Cd3HgS2Se2 (010) (Cm), 8.6 Å thick film by PBE+D3 → theoretical electronic band gap 1.38 eV
zinc-blende AlAs (F-43m) by SevenNet-0+D3(BJ) (machine-learned potential) → ΔE_f -0.43 eV/atom [observed: formation enthalpy = -116.3 kJ/mol (cubic, 298 K)]
TiW3 (Cmmm) by PBEsol → cell parameter a 3.151 Å, unit-cell parameter b 4.475 Å, lattice constant c 8.877 Å, density 15.90 g/cm^3, average nearest-neighbor distance 2.718 Å, minimum atomic pair distance r_min 2.714 Å
CrF2 (P21/c), ε_biaxial = -1.2%, strain plane (100) by WC → largest single-site spin moment (m_max) 3.017 Bohr magnetons [observed: unstrained CrF2 (distorted rutile, P21/c): ordered moment = 4 μB (for Cr)]
VWN2 (100) (Imm2), 5.6 Å thick film by r²SCAN+SOC → work function Φ 4.57 eV
InAlGa2P4 (010) (Cm), 7.9 Å thick film by PBE+D3(BJ) (remark: doubtful: it includes the strain energy of another functional's geometry) → surface energy 0.86 J/m²
TaFe2 (Fd-3m), Nb-for-Ta substitution, sublattice concentration 1/8 by r²SCAN (remark: doubtful: it includes the strain energy of another functional's geometry) → substitutional energy 0.24 eV
Sn3Ge6SeS5Te3 (P31m) by HSE06 → theoretical electronic band gap 0.70 eV
In6Te7Se (R3m), far pair by LDA (remark: doubtful: it includes the strain energy of another functional's geometry) → defect–defect interaction energy (negative if attractive) -0.024 eV
GaAl3N4 (P3m1), C substituting for N (site 4 of 4), under +3% of biaxial strain in the (0001) plane, 25% C by HSE06+D3(BJ) → theoretical energy of the lowest unoccupied state relative to the highest occupied state 0.000 eV
GeSi3 (P3m1), neutral Si vacancy (next to 3 Ge and 1 Si), 36-atom cell by rSCAN (remark: doubtful) → total magnetization of the cell 0.500 Bohr magnetons, largest single-site spin moment (m_max) 0.145 Bohr magnetons
YScAlN3 (11-20) (P3m1), 8.0 Å thick film by PBE → EA 2.15 eV